* Sc10Ge3Te3 (space group P-62m, #189): DFT (r2SCAN) magnetization M 0.20 μ_B/atom
* GaMg2AgTe4 (space group I-42m, #121): a fit to the RPA's screening (on r²SCAN's bands) screening parameter μ 1.12 Å⁻¹
* CrB-type VB (space group Cmcm), wavelength: 633, thickness: 10: DFT (r2SCAN) minimum plasma energy over polarizations 3.49 eV, second-largest principal plasma energy ħω_p as a fraction of the largest 0.99, 633 nm reflectivity 54 %, plasmonic quality factor −ε1/ε2 at 633 nm 0.00, lightness index L* 75, CIE a* 5
* Na3GeTe3 (space group P21/c): hybrid DFT (HSE06) calculated minimum direct band gap 2.15 eV, calculated band-gap energy (incl. SOC) 2.05 eV, crystallographic density Dx 3.85 g/cm³, decomposition energy (negative if stable) 6 meV atom⁻¹ [measured: Na3GeTe3 (monoclinic): density 3.91 g/cm³ (X-ray density)]
* Zn3NiSr4 (space group Pm, #6): DFT (r2SCAN) compression modulus 24 GPa
* LaKTe2 (space group R-3m, #166), (10-14) surface: r²SCAN+rVV10 E_vac − E_VBM 4.87 eV
* MoLaGe3 (space group P6_3/mmc, #194): linear response in PBEsol λe-ph 0.42
* SnTi3 (space group Pm-3m, #221): r²SCAN+rVV10 heat of formation -0.32 eV/atom
* Bi3PbBa4O12 (space group C2/m, #12): DFT (r2SCAN) volume per atom 16.4 Å³ per atom
* NbCuO3 (space group C2/m, #12): r²SCANh ε(0) 17.3
* ordered Mg0.5Zn0.5Te (space group Pmn2_1, #31): r²SCAN+rVV10 κL along a at 300 K (BTE, r2SCAN) 11.95 W/mK, phonon thermal conductivity along b at 300 K from r²SCAN Boltzmann transport calculations 10.35 W/mK, c-axis phonon thermal conductivity κph at T = 300 K (Boltzmann transport equation, r²SCAN meta-GGA) 10.63 W/mK, phonon mean free path at 50% cumulative lattice thermal conductivity at 300 K (BTE, r2SCAN) 269.7 nm, lattice contribution to the thermal conductivity at 300 K (directional average, single isotope per element, r2SCAN + BTE) 11.33 W/mK, relative weight of four-phonon processes in the scattering of heat-conducting phonons at 300 K (r2SCAN Boltzmann transport) 18.0 %
* Ga3Ta5B (space group P6_3/mcm, #193): DFT (r2SCAN) volume per atom 15.3 Å³ per atom
* CuGe2As3 (space group Cc): DFT (PBEsol) compression modulus 72 GPa
* ordered Cs0.5Rb0.5O (space group P-62m, #189): an optimally tuned hybrid (PBE-based, with a spin-orbit correction) min. direct gap minus Eg (optimally tuned hybrid DFT) 0.00 eV
* CrMn2O4 (space group C2/c, #15), (010) surface: DFT (r2SCAN) γ_surf 1.30 J/m²
* Zn2SrSb2 (space group P-3m1, #164): hybrid DFT (HSE06) bulk modulus K at the HSE06 level 46 GPa, G_HSE06 21 GPa, Young's modulus calculated with HSE06 54 GPa
* kesterite ZnCu2GeTe4: DFT (r2SCAN) spectral bandwidth of optical hyperbolicity 0.00 eV, C* 7, lightness index L* 62.4, CIE a* -2, CIE 1976 colour parameter b* -7, total solar absorptance of a smooth, flat surface 65 %
* BiSbSe3 (space group Pnma, #62): HSE06+D3 volume per atom 26.0 Å³ per atom
* spinel zinc indate: HSE06 with spin-orbit coupling where it matters, at 300 K m*_DOS,e (HSE06) 0.24 m_e
* RbCO2N3 (space group Pm, #6): hybrid DFT (HSE06) calculated minimum direct band gap 5.08 eV, crystallographic density Dx 1.88 g/cm³, decomposition energy (negative if stable) 701 meV atom⁻¹
* double perovskite MoNiBa2O6: r²SCAN+U magnetization M 0.00 μ_B/atom
* Sr2Li2Ge3 (space group Cmcm, #63): r²SCAN+rVV10 heat of formation -0.59 eV/atom
* SnCd2SiP4 (space group I-4, #82), (102) surface: DFT (r2SCAN) γ_surf 0.77 J/m²
* CdAg2SiSeS3 (space group Cm, #8): DFT (r2SCAN) optical permittivity ε_opt 6.20